{"formula": "densified vitreous SiO2", "case": "one Ne atom", "xc": "PBE0-D3(BJ) on r2SCAN+rVV10 geometries", "remark": "not checked against measurements; the glass is a bond-switching model", "median lowest-site insertion energy E_ins (5 cells, free-gas reference, negative = bound) [eV]": -0.03}